Calculations on a substitutional chlorine impurity at the fluorine site in cubic CaF$_2$ with r2SCAN with HSE06 band edges (remark: a further charge may be stable) yield a lowest thermodynamically stable charge state of 0.00 e.

Calculations on the gas-phase reaction Mo(NMe2)6 + H2O → Mo(NMe2)5(OH) + HNMe2 with ωB97M(2)//PBE0-D3(BJ) (remark: not checked against measurements) yield a ΔrH(298 K) of -8.5 kJ mol⁻¹.

Calculations on gaseous WOI2 (name: diiodooxotungsten) with ωB97X-D3(BJ) yield a W–O distance of 1.670 Å, a centre-to-ligand W–I distance of 2.587 Å, a θ(I–W–I) of 124 ° and an I–W–O angle of 118 °.

With PBEsol on r2SCAN+rVV10 geometries, we obtain for a N-site vacancy defect within a 180° ferroelectric domain wall lying in the (21-30) plane of wurtzite GaN (an IDB* with a kink every 2½ cells, whose step moves those kinks, charge +1, one defect per 87 Å² of wall) (remark: not checked against measurements; uncorrected for its images' field, which can attract the wall) an easier-direction activation barrier for a domain-wall step across the defect of 0.697 eV, an energy barrier for the domain wall to step through the defect in the harder direction of 0.697 eV, a ΔE$_{barrier}$ for the DW to pass the defect, overall, easier direction of 1.380 eV and an overall migration barrier of the domain wall past the defect in the harder direction of 1.381 eV.

With hybrid DFT (HSE06), we obtain for TlCu2Te2 in I4/mmm (r2SCAN structure) a Sharvin conductance per unit area through the (001) plane of 0.119 ×10¹⁵ S/m², a Sharvin conductance per unit area through the (100) plane of 0.350 ×10¹⁵ S/m², a Sharvin conductance per unit area through the (110) plane of 0.365 ×10¹⁵ S/m², a Sharvin conductance per unit area through the (101) plane of 0.340 ×10¹⁵ S/m² and a Sharvin conductance per unit area through the (111) plane of 0.361 ×10¹⁵ S/m².

Calculations on the reaction HfCp(NMe2)3 → C11H22HfN3* + H* (by C-H scission; HfCp(NMe2)3 = (cyclopentadienyl)tris(dimethylamido)hafnium) at a full inhibitor layer of butylphosphonic acid (bound by BuPO3H2 → PC4H10O3* + ½ H2; 5.4 per nm²), less one molecule per cell, on Cu (111), bare (1.48 nm² cell) with r2SCAN+rVV10 (remark: not checked against measurements; a surface atom is drawn up, over an unknown barrier; from a constrained structure, not a true saddle; the inhibitors move aside, over an unknown barrier; the reference layer relaxed to a lower form) yield an apparent barrier (transition state vs. separated reactants) of 2.52 eV, an activation barrier from the adsorbed state of 3.11 eV and a ΔE‡ shift of the TS level by the inhibitor (inhibited − uninhibited, best site on each) of 3.16 eV.

Calculations on the Br⁻ + ZrCl$_2$⁺ ion-pair channel of gas-phase ZrCl$_2$Br under electron impact with B2GP-PLYP-D3(BJ)//ωB97X-D3(BJ) (remark: not checked against measurements) yield a thermochemical threshold E$_{th}$(0 K) of 8.66 eV.

Calculations on the reaction Ti(N(CH3)2)2(Cp)* → Ti(N(CH3)2)(Cp)* + N(CH3)2* on Al-terminated Al3Ti(110) with harmonic transition-state theory on RPBE//rev-vdW-DF2 yield a log10(k$_f$/s⁻¹) at 200 °C of 9.3, a log10(k$_f$/s⁻¹) at 300 °C of 10.0, a log10(k$_f$/s⁻¹) at 400 °C of 10.5 and a log₁₀(k_−1/s⁻¹), reverse step, per site with θ = 1 for each reacting adsorbate, T = 300 °C of 3.1.